{"formula": "Cl6CsNaRbY", "sg": "F-43m", "xc": "SevenNet-0 (machine-learned potential)", "θD from elastic constants [K]": 181.7}
{"formula": "Mo2V3Co intermetallic", "sg": "R-3m", "xc": "DFT (PBEsol)", "θD from elastic constants [K]": 430.1}